DFT results

[transition-state theory on HSE06-D3(BJ)//r²SCAN+rVV10] amorphous SiO2 with 4.1 OH per nm², carrying the product of O-H* + Ru(C6H6)(chd) → O-Ru(C6H6)(chd·H)*, reaction Ru(C6H6)(chd·H)* + H2 → RuH(C6H6)(chd·H)* + H* (with that H on an atom that held the fragment, and then RuC12H16 leaves to the gas), supercell area 1.45 nm², p_gas = 10 Pa (remark: not checked against measurements; a lower path may exist; one patch of a glass that a learned potential made; the precursor's own reaction is doubtful; the reference surface relaxed to a lower form; the slab has a lower form; with estimated vibrations): Arrhenius activation energy of the reaction from the adsorbed state at 250 °C = 0.68 eV, log10 of the forward rate constant from the adsorbed state (s⁻¹) at 250 °C = 5.5, log10 of the backward rate constant (s⁻¹) at 250 °C = 5.2, log10 of the reaction probability per surface collision at 250 °C = -8.0